Calculated properties

At the r²SCAN level, monoclinic Sn₅Se₆ (#12) shows a density of 5.83 g/cm^3, an energy above the lowest-energy combination of other phases of 46 meV per atom, a crystal binding energy relative to isolated atoms of 3.26 eV per atom and an electronic density of states at the Fermi level N(E_F) of 0.36 per eV per atom.

According to r2SCAN+rVV10, RbLiS (P4/nmm) has a density of 2.99 g/cm^3, an energy above the lowest-energy combination of other phases of -43 meV per atom and a crystal binding energy relative to isolated atoms of 3.25 eV per atom.

At the r2SCAN, harmonic level, cubic Ni₃Ga (#221) shows a lowest zone-center optical phonon frequency from r2SCAN (imaginary modes shown as negative) of 183 cm-1, a highest optical phonon frequency at the Gamma point calculated with r2SCAN without LO/TO splitting of 289 cm-1, a lowest r2SCAN vibrational frequency among modes that double the unit cell (negative for an imaginary mode) of 120 cm-1, a frequency of the leading phonon instability in r²SCAN (negative, 0 if no mode is unstable) of 0 cm-1, a maximum phonon frequency (r2SCAN) of 295 cm-1 and an avg. phonon freq. (DFT, r2SCAN) of 195 cm-1.

According to G0W0@HSE06, orthorhombic ordered CdSe₀.₇₅S₀.₂₅ (#31) has a min. E_g^dir (G0W0, HSE06 start) of 2.22 eV and an E_g^dir − E_g (HSE06+G0W0) of 0.00 eV.

At the r²SCAN level, trigonal Li₂BaTe₂ (#164) shows an average volume per atom of 31.6 Å3/atom.

At the r2SCANh level, Al2VO5 (C2/c) shows a calculated band-gap energy of 2.42 eV.

At the HSE06 level, tetragonal CuMnGaSe₃ (#122) shows a calculated direct band gap of 1.92 eV.

At the r2SCAN+rVV10 level, orthorhombic Sb₃AsS₆ (#26) shows a magnetic moment per atom of 0.00 μB/atom.

According to anisotropic Eliashberg theory in r2SCAN, tetragonal TbPtIn₅ (#123) has a T_c (anisotropic Eliashberg, r2SCAN) of 0.3 K.

According to r²SCAN, trigonal Ti₃VGa₂N₂ (#156) has a density of 5.97 g/cm^3, an energy above the lowest-energy combination of other phases of 24 meV per atom, a crystal binding energy relative to isolated atoms of 5.46 eV per atom and an electronic density of states at the Fermi level N(E_F) of 0.38 per eV per atom.

According to r²SCAN, a (2 2 1) slab of cubic CaIn (#221) (remark: perhaps lowered by a distortion) has a surface energy of 0.78 J m-2.

At the r2SCAN+rVV10 level, the (110) surface of LiBi2Cl7 (P-1) shows a surface energy of 0.17 J m-2.

According to r²SCAN, V3CP (Cmcm) has an incompressibility of 238 GPa.

According to diffusion Monte Carlo on cohesion (with LDA's fixed nodes, against r2SCAN+rVV10), triclinic SbI₃Br₂Cl₆ (#2) has a DMC correction to the cohesive energy of -0.09 eV per atom.

According to r²SCAN, a (0 0 1) slab of tetragonal LiFeP (#129) has a work function φ of 2.66 eV.

According to r²SCAN, Sr2CuIn3 (Cm) has an average volume per atom of 27.4 Å3/atom.